Compound  Symmetry  Case  Functional  Result
ordered BiSbSe₀.₅TeS₁.₅  -  isolated sheet  DFT-PBE  a-axis length 4.134 Å; b-axis length 7.131 Å; thickness d from the bottommost to the topmost atom 7.478 Å
ordered Ga₀.₅Al₀.₅As₀.₂₅Sb₀.₇₅  Pm, #6  substitutional lead on the aluminum site (next to 1 As and 3 Sb), 12.5% Pb-doped  DFT-r2SCAN  a-axis length 7.032 Å; b-axis length 4.273 Å; unit-cell edge length c 7.463 Å; average distance from the impurity site to the 4 nearest atoms 2.897 Å; ΔV_atom/V_atom 2.116 %